First-principles data

[r²SCAN] KH2PO4 (P-1): valence-band separation E_v1 − E_v2 = 0.01 eV
[r²SCAN] MgPtF6 (R-3): electron DOS effective mass = 11 m₀, N_C (300 K) = 9.4e+20 cm⁻³, splitting between the lowest and second-lowest conduction bands = 0.12 eV, effective mass of a hole (m*_h) = 5.3 m₀, m_h* (DOS) = 12 m₀, N_v at 300 K = 9.8e+20 cm⁻³
[r²SCAN] Fe6AlSi (P4/mmm): magnetization M = 1.80 μB/atom; vs measured: Fe3Al0.5Si0.5 (alloy): saturation moment per atom 1.38 μB (10 K, spontaneous magnetisation, vibrating sample magnetometer)
[r²SCAN] NbMo2Ge6 (C222): n(Nb 4d) per atom summed over filled states = 4.6, band center ε_4d − E_F of occupied Nb states = -2.84 eV, n(Mo 4d) per atom summed over filled states = 5.5, band center ε_4d − E_F of occupied Mo states = -2.78 eV, n(Ge 4s) per atom summed over filled states = 1.3, band center ε_4s − E_F of occupied Ge states = -9.22 eV
[r²SCAN] Ba2AgGa4Sn3 (P-4m2): wavelength of the reflectance dip = 620 nm, reflectivity at the dip = 54 %
[r²SCAN] Mg2Au4Al3 (Cmce): unscreened Drude plasma frequency ħω_p = 5.39 eV, minimum unscreened plasma energy over polarizations = 4.75 eV, lowest bulk plasmon energy = 12.61 eV, −Re(ε)/Im(ε) at a wavelength of 633 nm = 0.81, opaque-surface solar absorptance α_sol = 27 %, daylight transmission at 10 nm thickness = 28 %
[r2SCAN+rVV10] ordered Hf0.5Zr0.5S3 (Pm): m*_h,b = 0.44 m₀, effective mass of holes in the a direction = 1.4 m₀, out-of-plane hole effective mass (⊥ ab) = 4.6 m₀
[r²SCAN] Zr3Mn8In (P3m1): principal EFG component V_zz at the In site = 4.10 ×10²¹ V/m², asymmetry parameter η of the In EFG tensor = 0.97, magnitude of C_Q(In) = 76.6 MHz, highest zero-field quadrupole resonance frequency of the In nuclei = 11.7 MHz
[r²SCAN] Ca2YMg6 (P6/mmm): shear modulus = 20.1 GPa, elastic modulus (E) = 49.9 GPa, Poisson ratio = 0.24, density = 2.07 g/cm³, inverse volume compressibility = 31.4 GPa, universal anisotropy factor A_U = 0.50
[r2SCAN+rVV10] ZrBi3 (Cmcm): n(Zr 4d) per atom summed over filled states = 3.2, band center ε_4d − E_F of occupied Zr states = -1.97 eV, n(Bi 6s) per atom summed over filled states = 1.8, band center ε_6s − E_F of occupied Bi states = -11.04 eV, n(Bi 6p) per atom summed over filled states = 3.2, band center ε_6p − E_F of occupied Bi states = -2.89 eV
[HSE06] ZnInTiF6 (C2/c): calculated energy band gap = 3.34 eV
[r2SCAN+rVV10] C11H19NO (P21): n(C 2p) per atom summed over filled states = 2.9, occupied C 2p band center relative to the valence band maximum = -4.56 eV, n(H 1s) per atom summed over filled states = 0.7, occupied H 1s band center relative to the valence band maximum = -5.12 eV, n(O 2p) per atom summed over filled states = 4.8, occupied O 2p band center relative to the valence band maximum = -3.33 eV
[r2SCAN+rVV10] RhIn6Bi2 (P-62m): average Bader volume of Rh = 21.2 Å³, average Bader volume of In = 23.8 Å³, average Bader volume of Bi = 32.8 Å³
[r²SCAN] CaMg2Au6 (Immm): ω_p = 5.80 eV, RMS Fermi velocity = 8.85 ×10⁵ m/s, product of resistivity and mean free path = 14.1 ×10⁻¹⁶ Ω m², lowest free-carrier plasma energy = 4.75 eV, Drude plasma energy (maximum over directions) = 6.42 eV, ρ_0λ along the best axis = 12.0 ×10⁻¹⁶ Ω m²
[r²SCAN] CoRh6Pt (C2/m): C11 = 432 GPa, C12 = 192 GPa, C13 = 158 GPa, C22 = 372 GPa, C23 = 208 GPa, C33 = 437 GPa
[r²SCAN] Hf3PtCu2Zn3 (P-62m): cell volume per atom = 16.2 Å^3/atom
[r²SCAN] Rb3TlTe2O8 (P-3m1): n(Te 5s) per atom summed over filled states = 0.7, occupied Te 5s band center relative to the valence band maximum = -8.31 eV, n(Te 5p) per atom summed over filled states = 1.4, occupied Te 5p band center relative to the valence band maximum = -4.27 eV, n(O 2p) per atom summed over filled states = 5.0, occupied O 2p band center relative to the valence band maximum = -1.99 eV
[r2SCAN + spin-orbit coupling] Cs2RbAsO4 (Imm2): band gap E_g including spin-orbit coupling (r2SCAN) = 3.78 eV
[r2SCAN+rVV10] C13H16N2S (P-1): C44 = 5.3 GPa, C55 = 6.4 GPa, C66 = 7.2 GPa, C14 = -0.6 GPa, C15 = 1.9 GPa, C16 = -1.8 GPa
[r²SCAN] Ti2Fe3Ge (P63/mmc): principal EFG component V_zz at the Ti site = -1.66 ×10²¹ V/m², asymmetry parameter η of the Ti EFG tensor = 0.00, magnitude of C_Q(Ti) = 9.91 MHz, highest zero-field quadrupole resonance frequency of the Ti nuclei = 2.12 MHz, principal EFG component V_zz at the Fe site = -5.56 ×10²¹ V/m², asymmetry parameter η of the Fe EFG tensor = 0.30
[r²SCAN] Zr2(PO4)2(SO4) (Cc): C46 = -11.9 GPa
[r²SCAN] PdO2 (Pnnm): C44 = 73.0 GPa, C55 = 114 GPa, C66 = 177 GPa
[r²SCAN] La2Ni15Ag2 (R-3m): La 5d partial density of states at the Fermi level per eV per La atom = 0.26, La 4f partial density of states at the Fermi level per eV per La atom = 0.048, Ni 3d partial density of states at the Fermi level per eV per Ni atom = 1.18, Ag 4d partial density of states at the Fermi level per eV per Ag atom = 0.10
[r²SCAN] LuSF (R-3m): m_h (∥ ab) = 0.61 m₀, c-axis hole effective mass = 2.0 m₀
[r²SCAN] TaNbCAs (P63mc): n(Ta 5d) per atom summed over filled states = 3.9, band center ε_5d − E_F of occupied Ta states = -4.13 eV, n(Nb 4d) per atom summed over filled states = 4.1, band center ε_4d − E_F of occupied Nb states = -3.85 eV, n(C 2p) per atom summed over filled states = 3.3, band center ε_2p − E_F of occupied C states = -5.04 eV
[r²SCAN] VPd5Pt2 (Pbam): V atomic magnetic moment μ(V) = 1.23 μ_B, Pt atomic magnetic moment μ(Pt) = -0.13 μ_B
[r²SCAN] Mg5InSn6 (Immm): width of the photon-energy range with hyperbolic dispersion = 0.00 eV, mean imaginary part of the interband dielectric function from 800 to 2500 nm = 47
[r²SCAN] Y3NiPt2 (P21/m): average net Bader charge per Y atom = 1.67 e, average net Bader charge per Ni atom = -1.20 e, average net Bader charge per Pt atom = -1.91 e
[r2SCAN+U shifted to the HSE06 gap] Fe10OF19 (Amm2): calculated absorption edge offset above E_g = 1.33 eV, photon energy at which the direct absorption coefficient reaches 10 μm⁻¹ = 5.88 eV, direct absorption coefficient at 589 nm = 0.099 per μm, maximum theoretical PV efficiency for a 0.5-micrometer-thick absorber (direct absorption only) = 5.8 %
[r2SCAN+U] SrFeCmRuO6 (Pc): shortest Ru–O distance = 1.95 Å, shortest Fe–O distance = 2.00 Å, closest curium–oxygen separation = 2.34 Å, shortest Sr–O distance = 2.44 Å
[r2SCAN+rVV10] La2SeS2 (Cmc21): formation energy = -2.40 eV per atom
[r²SCAN] La5Al2Sn2 (Cmce): cell volume per atom = 33.0 Å^3/atom